Simulation summary

- Ti5FeZn4 (P4/mmm), at the lattice parameters of Zr5FeZn4: DFT-r2SCAN (remark: doubtful) density of states N(E) averaged over approximately EF ± 0.2 eV 0.747 states/eV per atom, degree of spin polarisation around EF -7.07 %, highest spin moment of any atom 2.544 μB, orbital contribution to the magnetic moment of the most magnetic element 0.057 μB
- Fe4CoAl2 (R-3m), under 2 GPa: DFT-PBEsol density of states N(E) averaged over approximately EF ± 0.2 eV 0.867 states/eV per atom, degree of spin polarisation around EF 19.65 %, highest spin moment of any atom 2.033 μB